r²SCAN+U gives Ag2MnTeO6 in R3 (at 600 K) a lattice contribution to the thermal conductivity along a within one grain of size 100 nm of 1.5 W m-1 K-1, a lattice thermal conductivity along the b axis within a single 100 nm grain of 1.5 W m-1 K-1 and an intragranular κ_lat along the c axis (grain size 100 nm) of 0.61 W m-1 K-1.